C14H18Cl2N6O6Pd [P-1] by r2SCAN+rVV10 -> G 5.2 GPa, E-modulus 13.9 GPa, Poisson's ratio 0.33, mass density 1.90 g/cm^3, bulk modulus under hydrostatic loading 13.2 GPa, universal elastic anisotropy index 4.9
Sr4BiNTe [Cmcm] by r2SCAN+rVV10 -> G 27.1 GPa, E-modulus 66.8 GPa, Poisson's ratio 0.23, mass density 5.29 g/cm^3, bulk modulus under hydrostatic loading 41.8 GPa, universal elastic anisotropy index 0.38